First-principles data

GGA-PBEsol gives randomly located silicon vacancy defects (V_Si) in niobium disilicide (NbSi₂) (P6₂22) (5.8 per 100 lattice sites, or 9% of the Si sites) a typical nearest-neighbour Nb–Nb separation of 3.20 angstrom, a typical interatomic distance from niobium to the closest silicon atom of 2.59 angstrom and a typical nearest-neighbour Si–Si separation of 2.55 angstrom.